{"compound": "Na₂HgSnSe₄", "space_group": "I-4", "method": "DFT (PBEsol)", "elastic constant C33 [GPa]": 21.46, "elastic constant C44 [GPa]": 11.24, "Poisson's ratio (Hill average)": 0.387, "longitudinal speed of sound in a polycrystal [km/s]": 2.625, "transverse speed of sound in a polycrystal [km/s]": 1.127, "elastic Debye temperature [K]": 121.4}
{"compound": "La₃H₂FCl₆", "space_group": "Cm", "method": "BLYP+D3", "formation energy [eV/atom]": -2.5}
{"compound": "SbTaO₄", "space_group": "I4₁/a", "method": "HISS", "remark": "without LO-TO splitting", "highest zone-center phonon frequency [cm-1]": 830}
{"compound": "LuInSe₂", "space_group": "R3m", "system": "-0.5% biaxial strain in the (0001) plane", "method": "DFT (PBEsol)", "volume [Å³/atom]": 26}